## wurtzite AlN (P63mc, #186), Co-on-Al substitution, charge 0, spin 2, about Cs symmetry, nucleus: Al with 4 N at 1.88 to 1.90 Å, 3.09 Å from the atom with the most spin
HSE06 results
remark: the isotropic part lacks core polarization
principal ²⁷Al hyperfine value (smallest in size): 0.40 MHz
principal ²⁷Al hyperfine value (middle in size): 1.01 MHz
principal ²⁷Al hyperfine value (largest in size): 2.95 MHz

## corundum (Al2O3), complex of a Ca-on-Al substitution and H in an interstitial position, charge +1, spin 1/2, about C1 symmetry, nucleus: Al with 6 O at 1.79 to 2.03 Å, 2.01 Å from the atom with the most spin
HSE06 results
remark: the isotropic part lacks core polarization
principal ²⁷Al hyperfine value (smallest in size): -12.1 MHz
principal ²⁷Al hyperfine value (middle in size): -13.5 MHz
principal ²⁷Al hyperfine value (largest in size): -14.5 MHz